- titanium orthosilicate (space group P3̄m1): r2SCAN orientationally averaged effective hole mass (harmonic average) 1.176 m_e
- sodium hydride (space group Fm3̄m), -1.2% uniaxial strain along [001]: PBEsol (remark: doubtful) orientationally averaged effective hole mass (harmonic average) 1.398 m_e
- Ge₃Si₁₁ (space group R3m): PBEsol (remark: doubtful: the gap is so narrow that the bands may be inverted) orientationally averaged effective hole mass (harmonic average) 0.193 m_e
- kesterite MgCu₂SnS₄: PBEsol orientationally averaged effective hole mass (harmonic average) 0.266 m_e
- In₃ScO₆ (space group R32): PBE (remark: doubtful) orientationally averaged effective hole mass (harmonic average) 2.019 m_e
- CsSnI₂Br perovskite (space group P4/mmm): PBEsol (remark: doubtful: the gap is so narrow that the bands may be inverted) orientationally averaged effective hole mass (harmonic average) 0.029 m_e
- Cd₅SSe₄ (space group R3m), +1% biaxial strain in the (001) plane: rSCAN orientationally averaged effective hole mass (harmonic average) 0.249 m_e, E(ε) − E(0) 1.564 meV atom⁻¹, ⟨σ∥⟩ (tension positive) 0.888 GPa
- Y₃BiO₄Se₂ (space group Amm2), -0.5% biaxial strain in the (010) plane: revPBE orientationally averaged effective hole mass (harmonic average) 0.629 m_e
- MgZn₂O₃ (space group Cmc2₁), -1.5% biaxial strain in the (001) plane: PBEsol (remark: doubtful: the differences between the cells may be largely numerical noise or rounding) orientationally averaged effective hole mass (harmonic average) 0.770 m_e
- In₂Ga₃AlN₆ (space group Cm), +1.5% biaxial strain in the (100) plane: PBEsol orientationally averaged effective hole mass (harmonic average) 0.282 m_e, E(ε) − E(0) 5.860 meV atom⁻¹, ⟨σ∥⟩ (tension positive) 5.008 GPa
- In₃Li₅O₄ (space group Pm): PBEsol orientationally averaged effective hole mass (harmonic average) 0.677 m_e
- orthorhombic SrSnO3 (space group Pnma), -1% uniaxial strain along [010]: PBE orientationally averaged effective hole mass (harmonic average) 2.013 m_e, E(ε) − E(0) 0.881 meV atom⁻¹, uniaxial stress σ (positive in tension) -1.948 GPa
- Sc₂GaAlO₆ (space group P6̄m2), at 8 GPa: GLLB-SC orientationally averaged effective hole mass (harmonic average) 1.333 m_e
- ScGa₅N₆ (space group P3m1): PBE orientationally averaged effective hole mass (harmonic average) 0.531 m_e
- Sr₂TiSnO₆ (space group P4/m): PBE orientationally averaged effective hole mass (harmonic average) 1.143 m_e
- Mg2GeSnN4 (space group Pc), +2% biaxial strain in the (001) plane: PBEsol orientationally averaged effective hole mass (harmonic average) 0.489 m_e